DFT results

Task: estimate the PET-OMat-S (machine-learned potential) result for trigonal VZr2N3 [P-3m1].
Answer: G_VRH 124.8 GPa, Young's modulus (Voigt–Reuss–Hill average) 318.2 GPa, c11 376.9 GPa, c12 143.7 GPa, c13 174.4 GPa and c33 380.3 GPa

Q: What does MACE-MPA-0+D3(BJ) (machine-learned potential) give for monoclinic KH2P [P21/m]?
A: The G_VRH is 7.95 GPa, the Young's modulus (Voigt–Reuss–Hill average) is 21.27 GPa, the highest phonon frequency at q = 0 for the cell used in the calculation is 2233 cm^-1, the Hill-averaged Poisson ratio is 0.338, the longitudinal wave velocity of the polycrystalline aggregate is 4.422 km s⁻¹ and the polycrystalline transverse sound velocity is 2.187 km s⁻¹.

Task: estimate the MACE-MPA-0 (machine-learned potential) result for tetragonal ordered Mg0.5Zn0.5O [P-4m2].
Answer: G_VRH 43.73 GPa, Young's modulus (Voigt–Reuss–Hill average) 117.0 GPa, c11 206.8 GPa, c12 60.47 GPa, c13 105.4 GPa and c33 131.3 GPa

Task: estimate the PET-OMAD-S+D3(BJ) (machine-learned potential) result for triclinic Al2AgCuS2Se2 [P1].
Answer: G_VRH 21.86 GPa, Young's modulus (Voigt–Reuss–Hill average) 59.78 GPa, highest phonon frequency at q = 0 for the cell used in the calculation 445.9 cm^-1 and mixing energy relative to CuAlSSe and AgAlSSe in the Cc structure 8.864 meV per atom

Q: What does PET-OMat-S (machine-learned potential) give for RuNi3 [Pmmn]?
A: The G_VRH is 80.93 GPa and the Young's modulus (Voigt–Reuss–Hill average) is 212.3 GPa.

Q: What does vdW-DF give for cubic ordered Zn0.75Cd0.25O [P-43m] (remark: doubtful: the result may have an error that comes from the set-up or the analysis)?
A: The G_VRH is 17.97 GPa, the Young's modulus (Voigt–Reuss–Hill average) is 50.68 GPa, the Hill-averaged Poisson ratio is 0.410, the longitudinal wave velocity of the polycrystalline aggregate is 4.617 km s⁻¹, the polycrystalline transverse sound velocity is 1.803 km s⁻¹ and the Debye temperature from elastic wave velocities is 252.5 K.

Task: estimate the MACE-MPA-0+D3(BJ) (machine-learned potential) result for monoclinic HgZn5S6 [Pm].
Answer: G_VRH 26.23 GPa, Young's modulus (Voigt–Reuss–Hill average) 70.38 GPa, highest phonon frequency at q = 0 for the cell used in the calculation 335.1 cm^-1, Hill-averaged Poisson ratio 0.342, longitudinal wave velocity of the polycrystalline aggregate 4.734 km s⁻¹ and polycrystalline transverse sound velocity 2.322 km s⁻¹

Task: estimate the MACE-MPA-0 (machine-learned potential) result for monoclinic AlGa2N2Sb [Cm].
Answer: G_VRH 20.48 GPa, Young's modulus (Voigt–Reuss–Hill average) 53.03 GPa, highest phonon frequency at q = 0 for the cell used in the calculation 730.3 cm^-1, Hill-averaged Poisson ratio 0.295, longitudinal wave velocity of the polycrystalline aggregate 3.802 km s⁻¹ and polycrystalline transverse sound velocity 2.051 km s⁻¹

Task: estimate the SevenNet-l3i5+D3(BJ) (machine-learned potential) result for monoclinic Lu2AlScLa4O12 [Cm].
Answer: G_VRH 52.89 GPa, Young's modulus (Voigt–Reuss–Hill average) 140.3 GPa and highest phonon frequency at q = 0 for the cell used in the calculation 652.5 cm^-1

Q: What does GGA-PBEsol give for In2AlGaO6 [R3]?
A: The G_VRH is 86.79 GPa, the Young's modulus (Voigt–Reuss–Hill average) is 224.1 GPa, the highest phonon frequency at q = 0 for the cell used in the calculation is 652.8 cm^-1, the mixing energy relative to InGaO3 and InAlO3 in the R3c structure is 3.729 meV per atom, the Hill-averaged Poisson ratio is 0.291 and the longitudinal wave velocity of the polycrystalline aggregate is 6.681 km s⁻¹.

Q: What does PET-OMat-S (machine-learned potential) give for monoclinic ordered Sn0.0625Ge0.0625Si0.875 [Cm]?
A: The G_VRH is 54.42 GPa, the Young's modulus (Voigt–Reuss–Hill average) is 133.0 GPa, the highest phonon frequency at q = 0 for the cell used in the calculation is 495.2 cm^-1, the mixing energy relative to GeSi7 and SnSi7 in the C2/m structure is 2.565 meV per atom, the Hill-averaged Poisson ratio is 0.222 and the Vickers hardness predicted by an empirical model is 8.218 GPa.

Task: estimate the PET-MAD-S 1.6 (machine-learned potential) result for monoclinic NbTaCN [Cm].
Answer: G_VRH 159.9 GPa and Young's modulus (Voigt–Reuss–Hill average) 396.9 GPa